Formula & Space group & Theory & Result \\
\hline
MnPdSi & Pnma & DFT (r2SCAN) & manganese electric field gradient (V_zz) -0.98 ×10²¹ V/m²; EFG asymmetry parameter η at the Mn site 0.24; Mn quadrupolar coupling magnitude 7.82 MHz; highest pure quadrupole resonance frequency of manganese 2.32 MHz; palladium electric field gradient (V_zz) -1.41 ×10²¹ V/m²; EFG asymmetry parameter η at the Pd site 0.41 \\
Ga2ZnPd4Ni & P4/mmm & DFT (r2SCAN) & palladium electric field gradient (V_zz) 2.74 ×10²¹ V/m²; EFG asymmetry parameter η at the Pd site 0.14; Pd quadrupolar coupling magnitude 43.7 MHz; highest pure quadrupole resonance frequency of palladium 13.1 MHz; zinc electric field gradient (V_zz) 1.02 ×10²¹ V/m²; EFG asymmetry parameter η at the Zn site 0.00 \\
Ba2Ac2S5 & Cmce & r2SCAN+rVV10 & barium electric field gradient (V_zz) -11.3 ×10²¹ V/m²; EFG asymmetry parameter η at the Ba site 0.92; Ba quadrupolar coupling magnitude 64.5 MHz; highest pure quadrupole resonance frequency of barium 36.5 MHz; actinium electric field gradient (V_zz) 8.27 ×10²¹ V/m²; EFG asymmetry parameter η at the Ac site 0.66 \\
SnTiSe2 & P63/mmc & DFT (r2SCAN) & titanium electric field gradient (V_zz) -3.48 ×10²¹ V/m²; EFG asymmetry parameter η at the Ti site 0.00; Ti quadrupolar coupling magnitude 20.8 MHz; highest pure quadrupole resonance frequency of titanium 4.45 MHz; tin electric field gradient (V_zz) 11.5 ×10²¹ V/m²; EFG asymmetry parameter η at the Sn site 0.00 \\
Mn4LaP12 & Im-3 & DFT (r2SCAN) & lanthanum electric field gradient (V_zz) 0.00 ×10²¹ V/m²; manganese electric field gradient (V_zz) -2.44 ×10²¹ V/m²; EFG asymmetry parameter η at the Mn site 0.00; Mn quadrupolar coupling magnitude 19.5 MHz; highest pure quadrupole resonance frequency of manganese 5.84 MHz; phosphorus electric field gradient (V_zz) -6.60 ×10²¹ V/m² \\
CuFeZr2 & P4/mmm & DFT (r2SCAN) & zirconium electric field gradient (V_zz) 1.11 ×10²¹ V/m²; EFG asymmetry parameter η at the Zr site 0.00; Zr quadrupolar coupling magnitude 4.72 MHz; highest pure quadrupole resonance frequency of zirconium 1.42 MHz; iron electric field gradient (V_zz) 0.86 ×10²¹ V/m²; EFG asymmetry parameter η at the Fe site 0.00 \\
HfMn8Al3 & P3m1 & DFT (r2SCAN) & hafnium electric field gradient (V_zz) -11.2 ×10²¹ V/m²; EFG asymmetry parameter η at the Hf site 0.26; Hf quadrupolar coupling magnitude 917 MHz; highest pure quadrupole resonance frequency of hafnium 195 MHz \\
ZrY3K3Se8 & R-3m & r2SCAN+rVV10 & zirconium electric field gradient (V_zz) 0.27 ×10²¹ V/m²; EFG asymmetry parameter η at the Zr site 0.00; Zr quadrupolar coupling magnitude 1.16 MHz; highest pure quadrupole resonance frequency of zirconium 0.347 MHz \\
Pt4Sc3Ca & P4/mmm & DFT (r2SCAN) & calcium electric field gradient (V_zz) -2.28 ×10²¹ V/m²; EFG asymmetry parameter η at the Ca site 0.00; Ca quadrupolar coupling magnitude 2.25 MHz; highest pure quadrupole resonance frequency of calcium 0.482 MHz \\
In2RuY & Cmcm & DFT (r2SCAN) & indium electric field gradient (V_zz) -9.12 ×10²¹ V/m²; EFG asymmetry parameter η at the In site 0.71; In quadrupolar coupling magnitude 170 MHz; highest pure quadrupole resonance frequency of indium 27.2 MHz \\
NaC3O3N3H3Cl & P63/mmc & DFT (r2SCAN) & sodium electric field gradient (V_zz) -0.173 ×10²¹ V/m²; EFG asymmetry parameter η at the Na site 0.00; Na quadrupolar coupling magnitude 0.436 MHz; highest pure quadrupole resonance frequency of sodium 0.218 MHz; carbon electric field gradient (V_zz) 2.73 ×10²¹ V/m²; EFG asymmetry parameter η at the C site 0.48 \\
AgKF4 & I4/mcm & DFT (r2SCAN) & fluorine electric field gradient (V_zz) 21.4 ×10²¹ V/m²; EFG asymmetry parameter η at the F site 0.02 \\